r2SCAN+U+rVV10 predicts that Cr1 O5 P1 (space group P4/n) has a K_0 of 55 GPa. r2SCAN predicts that ZnMo2O4 (space group Ima2) has an enthalpy of formation of -1.8 eV/atom.